## Ni2O(SO4) (I41/amd)
HSE06 hybrid DFT results
V/N: 10.9 A^3/atom

## ScSiH (Cmcm, no. 63)
r2SCAN meta-GGA results
V/N: 12.4 A^3/atom